First-principles data

Crystal & Symmetry & Case & Theory & Remark & Result \\
\hline
Er$_{2}$Co$_{2}$Sn(001) surface & Immm & - & r²SCAN & on (001), next to Co and Er & H$_{2}$ dissociated-state energy with the fragments next to each other (r2SCAN meta-GGA) -1.12 eV \\
Ag2CdGeTeS3 & Cm & (010) surface & r²SCAN & on (010), next to Ag, Cd and S & H$_{2}$ dissociated-state energy with the fragments next to each other (r2SCAN meta-GGA) -0.01 eV \\
SrMg9Ag3 & C2/m & (11-1) surface & r²SCAN & on the second side of (11−1), next to Ag, Mg and Sr & H$_{2}$ dissociated-state energy with the fragments next to each other (r2SCAN meta-GGA) -0.37 eV \\
Ba$_{4}$Zn(001) surface & I4/mmm & - & r²SCAN & on the first side of (001), next to Ba & H$_{2}$ dissociated-state energy with the fragments next to each other (r2SCAN meta-GGA) -1.56 eV; E$_{TS}$ for H$_{2}$ dissociation in r2SCAN -0.01 eV \\